Simulation summary

PtAl₂ (platinum dialuminide) (Fm3̄m, No. 225), C1 structure, uniaxially strained normal to (111) with the lateral cell frozen / r2SCAN meta-GGA / bond distance r_Pt–Al (bond with the largest elongation, ε_tensile = 0%) 2.554 Å / bond distance r_Pt–Al (bond with the largest elongation, ε_tensile = 1.2%) 2.573 Å / bond distance r_Pt–Al (bond with the largest elongation, ε_tensile = 3%) 2.602 Å / bond distance r_Pt–Al (bond with the largest elongation, ε_tensile = 6%) 2.655 Å / bond distance r_Pt–Al (bond with the largest elongation, ε_tensile = 9%) 2.714 Å / bond distance r_Pt–Al (bond with the largest elongation, ε_tensile = 12%) 2.777 Å